Simulation summary

Formula	Space group	Case	Method	Result
Ni2 O7 Sc2	Fd-3m, #227	-	r2SCAN	net magnetic moment μ 0.0 Bohr magnetons per atom
Ba5 Bi2 K1 Pt1	Immm, #71	without spin polarization	r2SCAN+rVV10	average volume per atom 40 Å³ per atom
Ir1 La2 Si3	P6/mmm, #191	-	r2SCAN+rVV10	density 7.12 g/cc; energy relative to competing phases -42 meV per atom; E_coh per atom 6.08 eV per atom; total DOS at the Fermi energy 0.32 per eV per atom
K5 Se2 Te1	I4/m, #87	-	r2SCAN	bulk modulus K 19 GPa
CeBC	Cmcm	-	r2SCAN	formation enthalpy -0.5 eV per atom
Be7 Os5 Sm6	P6_3/mcm, #193	-	r2SCAN	density 10.65 g/cc; energy relative to competing phases 141 meV per atom; total DOS at the Fermi energy 0.51 per eV per atom
Fe3Si4O10(OH)2	P1	scheme: MBD-FI, parts: layers	HSE06+MBD-FI (on r2SCAN+U+rVV10's structures)	HSE06+MBD-FI exfoliation energy 10.2 meV Å⁻²
As4 Ba2 Cs1 K3 Li4 Ni2 S4	Pmmn, #59	-	r2SCANh	calculated min. direct gap 1.05 eV; calculated energy gap including spin-orbit interaction 1.03 eV; density 3.83 g/cc; energy relative to competing phases 48 meV per atom
Co28Ni	I-43m	(100) surface	r2SCAN	E_ad (intact H2S, r2SCAN) -0.82 eV
Hf5Pt2Cu3In3Sn2	P63mc	-	r2SCAN+rVV10	density 11.99 g/cc; energy relative to competing phases 92 meV per atom; E_coh per atom 5.37 eV per atom; total DOS at the Fermi energy 0.24 per eV per atom
B6 Mo1 Nb2	P6/mmm, #191	-	r2SCAN	density 7.04 g/cc; energy relative to competing phases 70 meV per atom; E_coh per atom 6.78 eV per atom; total DOS at the Fermi energy 0.32 per eV per atom
NaCuCdGeS4	I-4	-	HSE06+D3	net magnetic moment μ 0.0 Bohr magnetons per atom